First-principles data

Task: estimate the r2SCAN result for CaCr<sub>2</sub>O<sub>7</sub> [P2<sub>1</sub>].
Answer: electron effective mass m* parallel to the reciprocal axis a* 12 m_e, electron effective mass along b 16 m_e and electron mass parallel to the c-axis 48 m_e